Simulation summary

HSE06 at r2SCAN's lattice gives substitutional C on the O site adjacent to substitutional Sr on the Hf site (C_O–Sr_Hf) in HfZrO₄ (space group Pc) (polar orthorhombic phase, Hf and Zr in alternate (001) planes, charge -2, at a 4-fold site of O, C1 symmetry) a C–O bond length at the defect of 1.552 angstrom.
r2SCAN+rVV10 gives a C atom (in a molecule with no bond to the surface; bonded to O and 3 C) of intact adsorbed tBuOH on amorphous SiO₂ with 4.1 OH groups/nm² (coverage 0.69 per nm²) (remark: one small patch, and a learned potential made the glass; the surface is metastable, as it has a lower form) a C–O bond length of 1.48 angstrom, an interatomic distance between bonded C atoms of 1.52 angstrom and a z − z(top heavy atom of the adsorbate-free surface) of 0.1 angstrom.
r2SCAN+rVV10 predicts that a C atom (in CO; bonded to O, and to 2 Si of the surface) of reacted CO (inserted into a surface Si-Si bond) on unpassivated Si(111) surface in the 2×2 adatom–rest-atom structure (coverage 0.65 per nm²) (remark: the real surface's full reconstruction is left out; other products may be lower) has a C–O bond length of 1.19 angstrom, a shortest adsorbate–surface C–Si distance of 1.97 angstrom, a longest C–Si bond length to the surface of 2.05 angstrom and a z − z(top heavy atom of the adsorbate-free surface) of 0.5 angstrom.
r2SCAN+rVV10 gives a C atom (in a molecule with no bond to the surface; bonded to O and Ru; one of 3 alike) of intact adsorbed tricarbonyl(1,3-cyclohexadiene)ruthenium on amorphous Al₂O₃ with 7.2 OH groups/nm² (coverage 0.90 per nm²) (remark: one small patch, and a learned potential made the glass; the surface is metastable, as it has a lower form) a C–O bond length of 1.15 angstrom, a C–Ru bond length of 1.91 angstrom and a z − z(top heavy atom of the adsorbate-free surface) of 0.7 angstrom.
r2SCAN+rVV10 predicts that a C atom (in C11H20O2; bonded to O and 2 C, and to N of the surface) of reacted 2,2,6,6-tetramethyl-3,5-heptanedione (enol) (inserted into a surface Si-N bond) on amorphous Si3N4 with 4.3 NH2 and 4.3 NH per nm² (coverage 0.43 per nm²) (remark: one small patch, and a learned potential made the glass; the surface is metastable, as it has a lower form; other products may be lower) has a C–O bond length of 1.45 angstrom, a length of the shortest carbon–carbon bond of 1.51 angstrom, a maximum bond distance r_max(C–C) of 1.57 angstrom, a bond length between adsorbate C and surface N of 1.44 angstrom and a z − z(top heavy atom of the adsorbate-free surface) of 0.4 angstrom.
HSE06 at r2SCAN's lattice gives substitutional C on the O site adjacent to substitutional La on the Hf site (C_O–La_Hf) in m-HfO₂ (charge -1, at a 4-fold site of O, C1 symmetry) a C–O bond length at the defect of 1.551 angstrom.
HSE06 at r2SCAN's lattice predicts that substitutional C on the O site adjacent to substitutional F on the O site (C_O–F_O) in cubic In₂O₃ (charge +1, C1 symmetry) has a C–O bond length at the defect of 1.532 angstrom and an average F–In bond length over 2 bonds to the defect F of 2.195 angstrom.